First-principles data

Compound & Symmetry & Method & Result \\
\hline
Hf7Ta2C4N5 & Fm-3m & DFT (r2SCAN) & density 13.62 g/cm³; cohesive energy 7.85 eV/atom; states at Fermi level 0.22 per eV per atom \\
Pr$_{4}$Ga$_{2}$O$_{9}$ & P2$_{1}$/c & DFT (r2SCAN) & density 5.86 g/cm³; energy above competing phases 10 meV/atom \\
Cs$_{4}$Li$_{4}$Cu$_{2}$Ga$_{2}$Se$_{5}$S$_{3}$ & P1 & a fit to the RPA's screening (on r2SCAN's bands) & inverse range of the screening 1.20 Å⁻¹ \\
SrLaCuGaO5 & Cm & DFT (r2SCAN) & shear modulus 57 GPa; Young's modulus 147 GPa \\
InAlO$_{3}$ & Pnma & r2SCAN+rVV10 & shear modulus 74 GPa; Young's modulus 193 GPa \\
Na$_{6}$SbAsO$_{6}$ & Fmm2 & DFT (r2SCAN) & bulk modulus 47 GPa \\
Ba$_{4}$Ru$_{6}$O$_{19}$ & I23 & SCAN & volume 14 Å³ per atom \\
Pb$_{3}$MgS$_{4}$ & R$\bar{3}$m & a fit to the RPA's screening (on r2SCAN's bands) & inverse range of the screening 1.21 Å⁻¹ \\
ScZr5ZnSb & Immm & DFT (r2SCAN) & net moment 0.0 μB per atom \\
K2ZnZrSe4 & Pmn21 & r2SCAN+rVV10 & density 4.28 g/cm³; cohesive energy 3.91 eV/atom \\
Tl$_{4}$BrCl$_{3}$(4 1 1) surface & Im$\bar{3}$m & r2SCAN+rVV10 & surface energy 0.3 J/m² \\
ZnBe3Se4 & Pmn21 & DFT (r2SCAN) & density 4.59 g/cm³; energy above competing phases 16 meV/atom; cohesive energy 3.77 eV/atom \\
SrSi$_{4}$O$_{9}$ & C2/m & DFT (r2SCAN) & density 2.99 g/cm³; cohesive energy 6.34 eV/atom \\
Lu2CdSe4 & Pnma & r2SCAN+rVV10 & shear modulus 27 GPa; Young's modulus 70 GPa \\
Ti$_{4}$Au$_{4}$C$_{3}$ & P$\bar{3}$m1 & DFT (r2SCAN) & density 11.21 g/cm³; energy above competing phases 2 meV/atom; cohesive energy 5.70 eV/atom; states at Fermi level 0.28 per eV per atom \\
Be2GeSiAs4 & P2221 & r2SCAN+rVV10 & energy of formation -0.3 eV per atom \\